First-principles data

Calculations on a surface Si atom (bonded to 2 Si and Ge, and to O of the adsorbate; 1.3 Å below the adsorbate-free surface's top heavy atom) beside adsorbed atomic O on Si0.5Ge0.5(100)-(2×1), with one H on each dimer atom (coverage 0.82 per nm²) with r²SCAN on r²SCAN+rVV10 geometries (remark: one random arrangement of the alloy; a bond of the surface opens) yield a Bader charge of Si (ground state) of 1.01 e and a Bader charge of Si (with the core hole, counting its charge) of -0.04 e.